Computed values

compound, space group, system, theory, remark, average bond length at the dopant site (8 nearest neighbors) [Å]
Sr8AuP5, I-4, "O substituting for P (site 2 of 2), 1 in 10", DFT-r2SCAN, doubtful: the result may have an error that comes from the set-up or the analysis, 3.127